Calculated properties

When the reaction PH2* → PH* + H* (decomposition of an adsorbed fragment; the group's H moves to a surface Sb atom that is three or more bonds from its site, and its P atom bonds to a surface Ga atom that is two bonds from its site) at two bonded surface atoms (Ga-PH2 and Sb-H) on otherwise clean GaSb(110) (1.58 nm² cell) is calculated with transition-state theory on RPBE//r2SCAN+rVV10 (remark: r2SCAN+rVV10 missed its lab check on barriers; the surface rearranged as it relaxed), the base-10 logarithm of the barrier-crossing rate constant in s⁻¹ at 400 °C is -0.5, the base-10 logarithm of the barrier-crossing rate constant in s⁻¹ at 550 °C is 1.8 and the base-10 logarithm of the barrier-crossing rate constant in s⁻¹ at 700 °C is 3.4.